First-principles data

4H-SiC [P63mc], Ga on Si's site next to interstitial C, 4H polytype, charge 0, Cs symmetry, local vibrational mode: the only one, mainly a stretch of C-C
functional: r2SCAN
harmonic isotope shift ν(¹³C) − ν(¹²C) for substitution of the defect C atom: -35.0 cm^-1
¹²C→¹³C isotope shift of the harmonic frequency for one C atom 1.28 Å from the defect's C: -34.6 cm^-1

F diffusion into the Al-terminated NiAl(100) surface, weakest-bound atom of a 4.5 atoms/nm² F adlayer (3 per supercell), from its preferred adsorption site to its preferred subsurface site in the top 2.15 Å, others still adsorbed
functional: BEEF-vdW + harmonic transition-state theory on rescaled rev-vdW-DF2 geometries and vibrations
remark: not checked against measurements; metastable, as a structure with another adatom moved lies lower; the saddle leads to a state with another adatom moved
decadic logarithm of the 200 °C rate coefficient in s⁻¹: -35.6
decadic logarithm of the 300 °C rate coefficient in s⁻¹: -27.2
decadic logarithm of the 400 °C rate coefficient in s⁻¹: -21.2